r²SCAN+rVV10 run on Hf2Sb3Te (No. 58) finished: mass density = 9.70 g/cm³, energy relative to competing phases = 112 meV atom⁻¹, E_coh = 4.56 eV atom⁻¹, D(EF) = 0.37 per eV per atom
r²SCAN+rVV10 run on PtSi3P2 (No. 1) finished: mass density = 5.54 g/cm³, energy relative to competing phases = -59 meV atom⁻¹, E_coh = 5.07 eV atom⁻¹
r²SCAN run on PrIr2Si (No. 141) finished: mass density = 12.29 g/cm³, energy relative to competing phases = -72 meV atom⁻¹, D(EF) = 0.29 per eV per atom
r²SCAN run on FeNi31 (No. 139) finished: mass density = 9.22 g/cm³, energy relative to competing phases = 6 meV atom⁻¹, E_coh = 4.66 eV atom⁻¹, D(EF) = 1.15 per eV per atom
r²SCAN+rVV10 run on HgIn4Te3 (P2/c) finished: mass density = 7.37 g/cm³, energy relative to competing phases = 42 meV atom⁻¹, E_coh = 2.63 eV atom⁻¹, D(EF) = 0.31 per eV per atom
r²SCAN+rVV10 run on Lu2MgS4 thiospinel finished: mass density = 5.14 g/cm³, energy relative to competing phases = -6 meV atom⁻¹, E_coh = 5.49 eV atom⁻¹
r²SCAN run on MgPt (No. 123) finished: mass density = 11.79 g/cm³, E_coh = 4.61 eV atom⁻¹, D(EF) = 0.195 per eV per atom
r²SCAN run on HfTa3C4 (No. 13) finished: mass density = 14.01 g/cm³, energy relative to competing phases = 0 meV atom⁻¹, E_coh = 8.40 eV atom⁻¹, D(EF) = 0.31 per eV per atom
r²SCAN run on Pt3Sn2Sb (No. 63) finished: mass density = 12.79 g/cm³, energy relative to competing phases = 1 meV atom⁻¹, E_coh = 4.90 eV atom⁻¹, D(EF) = 0.39 per eV per atom
r²SCAN run on Nb3C2 (No. 166) finished: mass density = 7.74 g/cm³, energy relative to competing phases = 15 meV atom⁻¹, E_coh = 7.53 eV atom⁻¹, D(EF) = 0.34 per eV per atom
r²SCAN+rVV10 run on RbNa8Hg4 (No. 139) finished: mass density = 4.63 g/cm³, energy relative to competing phases = 21 meV atom⁻¹, E_coh = 1.13 eV atom⁻¹, D(EF) = 0.44 per eV per atom
r²SCAN+rVV10 run on LaPdIn5 (No. 123) finished: mass density = 8.00 g/cm³, energy relative to competing phases = -3 meV atom⁻¹, E_coh = 3.70 eV atom⁻¹, D(EF) = 0.41 per eV per atom
r²SCAN run on Cr5Te4Se4 (C2/m) finished: mass density = 6.06 g/cm³, energy relative to competing phases = 31 meV atom⁻¹, E_coh = 3.42 eV atom⁻¹, D(EF) = 0.26 per eV per atom
r²SCAN run on AgHg2GaS4 (No. 82) finished: mass density = 6.19 g/cm³, energy relative to competing phases = 24 meV atom⁻¹, E_coh = 2.72 eV atom⁻¹
r²SCAN run on Y4GeN3 (P63/mmc) finished: mass density = 5.78 g/cm³, energy relative to competing phases = 75 meV atom⁻¹, E_coh = 5.98 eV atom⁻¹, D(EF) = 0.14 per eV per atom
r²SCAN run on DyPaO4 (No. 123) finished: mass density = 9.86 g/cm³, energy relative to competing phases = -162 meV atom⁻¹
r²SCAN run on Sr2PoO (P4/nmm) finished: mass density = 5.88 g/cm³, energy relative to competing phases = -5 meV atom⁻¹, E_coh = 4.53 eV atom⁻¹
HSE run on ZrSi53 (No. 216) finished: mass density = 2.38 g/cm³, energy relative to competing phases = 87 meV atom⁻¹
r²SCAN run on ScZr2In (P4/mmm) finished: mass density = 6.33 g/cm³, energy relative to competing phases = 40 meV atom⁻¹, E_coh = 4.74 eV atom⁻¹, D(EF) = 0.89 per eV per atom
r²SCAN run on lanthanum vanadate (LaVO4) (No. 14) finished: mass density = 5.04 g/cm³, energy relative to competing phases = 10 meV atom⁻¹, E_coh = 6.60 eV atom⁻¹
r²SCAN run on V8Ru (No. 139) finished: mass density = 7.12 g/cm³, energy relative to competing phases = 3 meV atom⁻¹, E_coh = 5.00 eV atom⁻¹, D(EF) = 1.28 per eV per atom
r²SCAN+rVV10 run on HgSn3SbP (No. 44) finished: mass density = 6.27 g/cm³, energy relative to competing phases = 102 meV atom⁻¹, E_coh = 2.84 eV atom⁻¹, D(EF) = 0.19 per eV per atom
r²SCAN run on K2MgF4 (No. 139) finished: mass density = 2.88 g/cm³, energy relative to competing phases = -2 meV atom⁻¹, E_coh = 4.39 eV atom⁻¹; vs experiment: density 2.88 g/cm³ (pycnometry)
r²SCAN run on Ag3SbO4 (No. 218) finished: mass density = 6.85 g/cm³, energy relative to competing phases = 136 meV atom⁻¹, E_coh = 3.43 eV atom⁻¹
r²SCAN run on NaZn2O(BO3) (No. 14) finished: mass density = 4.02 g/cm³, energy relative to competing phases = 48 meV atom⁻¹, E_coh = 4.68 eV atom⁻¹
r²SCAN+rVV10 run on gallium oxide (Ga2O3) (No. 9) finished: mass density = 4.60 g/cm³, energy relative to competing phases = 195 meV atom⁻¹, E_coh = 4.87 eV atom⁻¹; vs experiment: Ga2O3 (C2/m): cohesive energy 4.94 eV per atom (heats of formation); Ga2O3 (alpha, R-3c): density 6.44 g/cm³
r²SCAN+rVV10 run on Pt5Cd (No. 65) finished: mass density = 19.32 g/cm³, energy relative to competing phases = 6 meV atom⁻¹, E_coh = 5.50 eV atom⁻¹, D(EF) = 0.89 per eV per atom
r²SCAN run on TbCuO2 (No. 166) finished: mass density = 6.79 g/cm³, energy relative to competing phases = 25 meV atom⁻¹
r²SCAN+rVV10 run on Na2AgIn3 (No. 8) finished: mass density = 5.47 g/cm³, energy relative to competing phases = 44 meV atom⁻¹, E_coh = 2.39 eV atom⁻¹, D(EF) = 0.30 per eV per atom
r²SCAN run on Dy4Se7 (No. 115) finished: mass density = 7.59 g/cm³, energy relative to competing phases = 48 meV atom⁻¹, D(EF) = 0.09 per eV per atom
r²SCAN+rVV10 run on Ge2Te3 (No. 162) finished: mass density = 5.22 g/cm³, energy relative to competing phases = 33 meV atom⁻¹, E_coh = 3.15 eV atom⁻¹
r²SCAN run on ε-tricopper antimonide finished: mass density = 8.88 g/cm³, energy relative to competing phases = 101 meV atom⁻¹, E_coh = 3.46 eV atom⁻¹, D(EF) = 0.26 per eV per atom